Simulation summary

Within HSE06 on r2SCAN+rVV10 geometries, a free-standing (001) film of 6 cation layers cut from monoclinic (P21/c) Hf0.5Zr0.5O2 (Hf and Zr in alternate planes, with 3 H2O taken up on each face per 27 Å² cell) (remark: this method missed its lab check; some molecules are loosely bound and turn easily; sensitive to the arrangement of H; the k-mesh can miss a band edge) is found to have an ionization energy from the bulk VBM at the surface with the higher vacuum level of 7.85 eV.